Computed values

| crystal | symmetry | system | method | remark | dislocation binding energy for a Fermi level 0.14 eV above the valence band maximum, positive if attractive [eV] | dislocation binding energy for a Fermi level 0.73 eV above the valence band maximum, positive if attractive [eV] |
|---|---|---|---|---|---|---|
| Si | Fd-3m, no. 227 | N on Si's site at the 30° Shockley partial, Burgers vector 1/6⟨112⟩, line along ⟨110⟩, glide plane (111), core structure: glide set, with its core atoms paired along the line, one defect per 15.4 Å of line | r²SCAN | this method missed its lab check | 1.26 | 1.22 |